Formula  System  Theory  Remark  A_iso(⁶⁹Ga) [MHz]  Dipolar hyperfine coupling T(⁶⁹Ga) (A∥ = A_iso + 2T) [MHz]
gallium(III) nitride (GaN)  complex of Ca on the Ga site and Mg on the Ga site (CaGa–MgGa), charge -1, spin 1/2, about Cs symmetry, nucleus: Ga with 4 N at 1.93 to 1.95 Å, 4.65 Å from the atom with the most spin, mean of 2 alike  DFT-HSE06  the isotropic part lacks core polarization  -0.10  2.51